First-principles data

Task: estimate the PET-MAD-S 1.6 (machine-learned potential) result for MgRuGa [#38].
Answer: formation energy -0.3 eV/atom